Calculated properties

RbNaPbSe2 in I-4m2 by r2SCAN+rVV10 => density 4.74 g/cm³, energy above competing phases 110 meV/atom, cohesive energy 3.04 eV/atom
Li6AsI3 in P6_3mc by r2SCAN+D4 => density 3.23 g/cm³
rhombohedral chromium trichloride, double counting: following, kelvin: 600 by PBEsol+DMFT at 600 K => magnetic ions' share of the states at the poorer edge of the gap by DMFT, taken as 0 if there is no gap or a wide band sets it 68 %, mean lasting moment of the Cr atoms by DMFT 3.0 μB
NaNi2AlO6 in C2/m by r2SCAN+rVV10 => formation energy -1.76 eV per atom
Tl2ThF6 in P-62m by HSE06 => theoretical least direct gap 4.78 eV
Mg2NiSi in P6_3/mmc by r²SCAN => volume 15.6 Å³ per atom
UNiSi in Pnma by r²SCAN => formation energy -0.55 eV per atom
beta1-K2ThF6 by HSE06 => magnetic moment 0.00 μB per atom
KPaUO6 in P4/nmm by r2SCAN+U => formation energy -3.34 eV per atom
Sr2Nb5O9 in P4/mmm by r²SCAN => formation energy -2.79 eV per atom
hafnium titanate in P2/c by r²SCAN => theoretical band gap 3.65 eV; vs experiment: HfTiO4 (orthorhombic, Pbcn): optical gap = 3.42 eV (film, annealed, indirect allowed transition, XPS Hf:Ti 0.38:0.62, optical absorption)
rubidium tetrafluoromanganate(II) in I4/mmm by r2SCAN+U fit to orders => magnon bandwidth by the fit to orders 8 meV, Curie-Weiss temperature by the fit to orders -84 K, magnon speed by the fit to orders 3.8 km/s, mean-field Néel temperature by the fit to orders 81 K